Simulation summary

formula, space group, method, remark, E_form [eV per atom]
zirconium titanium boride (ZrTi2B2), "I4/mmm, tetragonal", r2SCAN, -, -0.53
calcium copper boride (CaCu3B2), "P6/mmm, hexagonal", LDA, -, 0.10
MnSb2 (manganese diantimonide), "I4/mcm, tetragonal", PET-OMat-S (machine-learned potential), -, 0.05
NaLi2Zr3Rh3Sn3, "Imm2, orthorhombic", LAK, doubtful: it includes the strain energy of another functional's geometry, -0.66
LaPt4Pd intermetallic, "P-6m2, hexagonal", HSE06, doubtful: it includes the strain energy of another functional's geometry, -0.85
ordered Ga2Se0.5Te2.5, "R-3m, rhombohedral", vdW-DF3-opt1, doubtful: it relaxed to a cell whose proportions differ from the given one's by over 8%, -0.19
WRh4 intermetallic, "I4/mmm, tetragonal", PBEsol, -, -0.08
Ti5Ni3 intermetallic, "P4/mmm, tetragonal", PBEsol, -, -0.32